Ta2Rh5Ge in Pbam by DFT (r2SCAN) → K_0 259 GPa
beta′-NbRu, (001) facet by DFT (r2SCAN) → work function φ 3.89 eV
chalcopyrite-type BeP₂Si by hybrid DFT (HSE06) → computed min. direct gap 1.85 eV, D_calc 2.48 g cm⁻³, energy relative to the most stable decomposition products -148 meV atom⁻¹
BaCu₂SnS₄ (barium copper tin sulfide) in Ama2, orthorhombic by r²SCAN+rVV10 → magnetic moment 0.00 μB/atom
Sr9Sn3N2 in P-3m1 by DFT (r2SCAN) → D_calc 4.45 g cm⁻³, energy relative to the most stable decomposition products -21 meV atom⁻¹, cohesive energy 3.33 eV atom⁻¹, DOS at the Fermi level 0.49 per eV per atom
Li2CaAg2 in P4/mmm by DFT (r2SCAN) → D_calc 4.20 g cm⁻³, energy relative to the most stable decomposition products 23 meV atom⁻¹, cohesive energy 2.38 eV atom⁻¹, DOS at the Fermi level 0.38 per eV per atom
K₃BiO₃ (potassium bismuth oxide) in I4̄3m, cubic by DFT (r2SCAN) → E_f -1.52 eV atom⁻¹
Sr₅Sn₂As₆ (strontium tin arsenide) in Pbam, orthorhombic, start: r²SCAN by GW (G₀W₀@r²SCAN) → computed energy gap 0.87 eV
Hf₃GaC (hafnium gallium carbide) in Cmcm, orthorhombic, (001) facet by DFT (r2SCAN) → surface energy σ 2.23 J m-2
ordered Sn₀.₂₅Ge₀.₇₅O₂ in Immm, orthorhombic, Ga dopant on a Ge site (Ga_Ge) by r²SCAN, against HSE06's band edges → defect acceptor level above the valence band edge 0.84 eV, ionisation energy of the defect's deepest level with respect to the closer band edge 0.84 eV
SrZnSe2 in P-4m2 by r²SCAN+rVV10 → magnetic moment 0.00 μB/atom
Nd₂Zr₂O₇ (neodymium zirconium oxide) in Fd3̄m, cubic by hybrid DFT (HSE06) (remark: 4f levels left out) → computed min. direct gap 5.17 eV, computed band gap with SOC 5.12 eV
CsI₇ (cesium iodide) in Cmcm, orthorhombic, (011) facet by r²SCAN+rVV10 → surface energy σ 0.15 J m-2
AsFeNTh in P4/nmm, tetragonal, neutral missing N atom (v_N), in the nitrogen-rich limit by DFT (r2SCAN) → formation energy E_f 2.82 eV
As₈Cd₇Sb₈Sn₈Ta in P1, triclinic by r²SCAN+rVV10 → K_0 50 GPa
Ti₃SnO₈ (titanium tin oxide) in Cmmm, orthorhombic by DFT (r2SCAN) → hole self-trapping energy 0.20 eV, single-particle level of the hole polaron measured from the VBM 1.07 eV